Calculated properties

[r²SCAN] amorphous InGaZnO_x (In/Ga/Zn molar ratio 1/2/1), Zn atom (bonded to 3 O; to 4 O without the defect; 2.08 Å from the defect) at an O vacancy holding one H (charge +1; as H on metal; the missing O was bonded to 1 Ga and 3 Zn; nearest metals Zn at 1.7 Å, Zn at 1.9 Å, Zn at 2.1 Å, Ga at 2.7 Å and In at 3.5 Å) (remark: such values missed their lab check; a learned potential made the glass; the sign means little, as η is near 1): electric quadrupole interaction constant C_Q(⁶⁷Zn) = 40.2 MHz, ηQ = 0.96
[HSE06 on r2SCAN geometries] amorphous InGaZnO_x (In/Ga/Zn molar ratio 5/1/3), Zn atom (bonded to 3 O; to 4 O without the defect; 1.73 Å from the defect) at an O vacancy (charge 0; the missing O was bonded to 1 Ga and 2 Zn; nearest metals Ga at 1.6 Å, Zn at 1.7 Å, Zn at 1.7 Å, Zn at 3.0 Å and Zn at 3.2 Å) (remark: such values missed their lab check; a learned potential made the glass; the sign means little, as η is near 1): electric quadrupole interaction constant C_Q(⁶⁷Zn) = 10.0 MHz
[r²SCAN] amorphous In-Zn oxide (In:Zn = 1:5), Zn atom (bonded to 4 O at 1.91 to 2.14 Å), defect-free, quenched sample 1 (remark: such values missed their lab check; a learned potential made the glass): electric quadrupole interaction constant C_Q(⁶⁷Zn) = 23.9 MHz, ηQ = 0.80
[r²SCAN] amorphous InGaZnO4, Zn atom (bonded to 5 O; 2.66 Å from the defect) at interstitial H (charge -1; as a hydroxyl; nearest metals Ga at 2.3 Å, Ga at 2.4 Å, Zn at 2.4 Å, In at 2.6 Å and Zn at 2.7 Å) (remark: such values missed their lab check; a learned potential made the glass; it may ionize in a larger cell; metals trap two of the electrons, and in HSE06 such forms are almost never as stable as charge +1; includes a lasting rearrangement of the glass): electric quadrupole interaction constant C_Q(⁶⁷Zn) = 22.1 MHz, ηQ = 0.82
[HSE06 on r2SCAN geometries] amorphous In-Zn-O with In:Zn = 1:1, Zn atom (bonded to 4 O; 3.98 Å from the defect) at an O vacancy (charge 0; the missing O was bonded to 2 In and 2 Zn; nearest metals Zn at 1.6 Å, In at 2.0 Å, Zn at 2.1 Å, In at 2.3 Å and Zn at 3.4 Å) (remark: such values missed their lab check; a learned potential made the glass; it may ionize in a larger cell): electric quadrupole interaction constant C_Q(⁶⁷Zn) = -25.0 MHz
[HSE06 on r2SCAN geometries] amorphous Ga-Zn-O with Ga:Zn = 1:1, Zn atom (bonded to 4 O; to 5 O without the defect; 2.61 Å from the defect) at interstitial H (charge +1; as a hydroxyl; nearest metals Ga at 2.4 Å, Ga at 2.6 Å, Zn at 2.6 Å, Zn at 2.6 Å and Zn at 2.6 Å) (remark: such values missed their lab check; a learned potential made the glass; includes a lasting rearrangement of the glass): electric quadrupole interaction constant C_Q(⁶⁷Zn) = 32.7 MHz
[HSE06 on r2SCAN geometries] amorphous In-Zn oxide (In:Zn = 1:3), Zn atom (neighbours O at 1.92, 1.95 and 1.99 Å; H at 1.61 Å; nearest metal Zn at 2.50 Å; 1.61 Å from the defect) at an O vacancy holding one H (charge +1; as H on metal; the missing O was bonded to 1 In and 3 Zn; nearest metals Zn at 1.7 Å, In at 2.1 Å, Zn at 2.2 Å, Zn at 2.5 Å and Zn at 3.1 Å) (remark: such values missed their lab check; a learned potential made the glass): electric quadrupole interaction constant C_Q(⁶⁷Zn) = 14.6 MHz, ηQ = 0.71
[LAK on r2SCAN geometries] amorphous InGaZnO_x (In/Ga/Zn molar ratio 3/1/2), Zn atom (bonded to 5 O at 1.99 to 2.39 Å), non-defective cell, melt-quench realization 5 (remark: such values missed their lab check; a learned potential made the glass; the sign means little, as η is near 1): electric quadrupole interaction constant C_Q(⁶⁷Zn) = 18.5 MHz
[r²SCAN] amorphous InGaZnO_x (In/Ga/Zn molar ratio 1/1/2), Zn atom (bonded to 4 O and 1 H; to 4 O without the defect; 1.70 Å from the defect) at an O vacancy holding one H (charge +1; as H on metal; the missing O was bonded to 1 In and 2 Zn; nearest metals Zn at 1.8 Å, Zn at 1.9 Å, In at 2.8 Å, Zn at 2.8 Å and Zn at 3.3 Å) (remark: such values missed their lab check; a learned potential made the glass): electric quadrupole interaction constant C_Q(⁶⁷Zn) = 29.0 MHz, ηQ = 0.49
[r²SCAN] amorphous Ga-Zn-O with Ga:Zn = 1:5, Zn atom (neighbours O at 1.97, 2.02 and 2.06 Å; H at 1.62 Å; nearest metal Zn at 2.69 Å; 1.62 Å from the defect) at interstitial H (charge -1; as H on metal; nearest metals Zn at 1.6 Å, Zn at 1.7 Å, Zn at 3.2 Å, Zn at 3.2 Å and Zn at 3.2 Å) (remark: such values missed their lab check; a learned potential made the glass; usually not the lowest form at this charge): electric quadrupole interaction constant C_Q(⁶⁷Zn) = -19.3 MHz, ηQ = 0.55
[r²SCAN] amorphous InGaZnO_x (In/Ga/Zn molar ratio 3/2/1), Zn atom (bonded to 4 O at 1.94 to 2.03 Å), non-defective cell, melt-quench realization 1 (remark: such values missed their lab check; a learned potential made the glass): electric quadrupole interaction constant C_Q(⁶⁷Zn) = 17.6 MHz, ηQ = 0.54
[r²SCAN] amorphous In-Ga-Zn oxide (In:Ga:Zn = 1:3:2), Zn atom (bonded to 6 O; to 4 O without the defect; 3.94 Å from the defect) at an O vacancy (charge 0; the missing O was bonded to 1 In and 2 Ga; nearest metals Ga at 1.5 Å, Ga at 1.6 Å, In at 2.7 Å, Zn at 3.3 Å and In at 3.5 Å) (remark: such values missed their lab check; a learned potential made the glass): electric quadrupole interaction constant C_Q(⁶⁷Zn) = -20.5 MHz, ηQ = 0.83
[r2SCAN with semicore states] amorphous Ga-Zn oxide (Ga:Zn = 2:1), Zn atom (bonded to 5 O at 1.88 to 2.29 Å), defect-free, quenched sample 1 (remark: such values missed their lab check; a learned potential made the glass): electric quadrupole interaction constant C_Q(⁶⁷Zn) = -33.6 MHz
[r²SCAN] amorphous In-Ga-Zn oxide (In:Ga:Zn = 1:1:4), Zn atom (bonded to 5 O at 1.91 to 2.19 Å), defect-free, quenched sample 3 (remark: such values missed their lab check; a learned potential made the glass): electric quadrupole interaction constant C_Q(⁶⁷Zn) = -15.8 MHz, ηQ = 0.51
[r²SCAN] amorphous InGaZnO_x (In/Ga/Zn molar ratio 2/2/1), Zn atom (bonded to 5 O; 3.73 Å from the defect) at interstitial H (charge -1; as H on metal; nearest metals Ga at 1.7 Å, Zn at 1.7 Å, In at 3.0 Å, Ga at 3.0 Å and In at 3.2 Å) (remark: such values missed their lab check; a learned potential made the glass; usually not the lowest form at this charge; includes a lasting rearrangement of the glass): electric quadrupole interaction constant C_Q(⁶⁷Zn) = 30.3 MHz, ηQ = 0.15
[r²SCAN] amorphous InGaZnO_x (In/Ga/Zn molar ratio 5/1/6), Zn atom (bonded to 6 O; to 5 O without the defect; 4.00 Å from the defect) at an O vacancy (charge +2; the missing O was bonded to 2 In and 2 Zn; nearest metals Zn at 1.9 Å, In at 2.2 Å, In at 2.3 Å, Zn at 2.6 Å and Ga at 3.2 Å) (remark: such values missed their lab check; a learned potential made the glass): electric quadrupole interaction constant C_Q(⁶⁷Zn) = -22.4 MHz, ηQ = 0.46